[r2SCAN+rVV10] W2SeS3 [Pm], at 600 K: frequency at which the normalised accumulated lattice thermal conductivity reaches 50% = 78 cm⁻¹, frequency at which the normalised accumulated lattice thermal conductivity reaches 90% = 126 cm⁻¹
[r2SCAN+U] NiInF6 [P-1], at 300 K: frequency at which the normalised accumulated lattice thermal conductivity reaches 50% = 51 cm⁻¹, frequency at which the normalised accumulated lattice thermal conductivity reaches 90% = 145 cm⁻¹
[r²SCAN] neodymium zirconate [Fd-3m], evaluated at temperature T = 300 K: frequency at which the normalised accumulated lattice thermal conductivity reaches 50% = 52 cm⁻¹, frequency at which the normalised accumulated lattice thermal conductivity reaches 90% = 258 cm⁻¹
[r²SCAN] ilmenite-type CuVO3 [R-3], evaluated at temperature T = 300 K: frequency at which the normalised accumulated lattice thermal conductivity reaches 50% = 65 cm⁻¹, frequency at which the normalised accumulated lattice thermal conductivity reaches 90% = 247 cm⁻¹
[r2SCAN+rVV10] strontium nitride iodide [R-3m], evaluated at temperature T = 300 K: frequency at which the normalised accumulated lattice thermal conductivity reaches 50% = 61 cm⁻¹, frequency at which the normalised accumulated lattice thermal conductivity reaches 90% = 123 cm⁻¹
[r²SCAN] CaCoN [P42/mmc], evaluated at temperature T = 300 K: frequency at which the normalised accumulated lattice thermal conductivity reaches 50% = 134 cm⁻¹, frequency at which the normalised accumulated lattice thermal conductivity reaches 90% = 317 cm⁻¹
[r²SCAN] Sr3MgPtO6 [R-3c], evaluated at temperature T = 300 K: frequency at which the normalised accumulated lattice thermal conductivity reaches 50% = 70 cm⁻¹, frequency at which the normalised accumulated lattice thermal conductivity reaches 90% = 171 cm⁻¹
[r²SCAN] CuCo4AlSe8 [F-43m], evaluated at temperature T = 300 K: frequency at which the normalised accumulated lattice thermal conductivity reaches 50% = 49 cm⁻¹, frequency at which the normalised accumulated lattice thermal conductivity reaches 90% = 94 cm⁻¹